Calculated properties

When thermal ALD of Al3Sc on Al/Sc-terminated Al3Sc(111) from Sc(N(CH3)2)3, then AlH3(N(CH3)3) (doses: 10 Pa for 2 s then 100 Pa for 10 s, with 5 s purges) is calculated with a mean-field microkinetic model on optB88-vdW//rev-vdW-DF2 (worse than guessing on published processes) (remark: this model missed its lab check; growth from the precursor alone may be false; the model has no sink for the precursor's carbon, so any that stays limits growth; saturation is unsure, as dense layers rebuild the surface; the cycles deposit an excess of the co-reactant's metal, with solid AlN favoured; the co-reactant alone keeps depositing its own metal), the net Sc growth per cycle at 100 °C is 0.00 atoms/nm².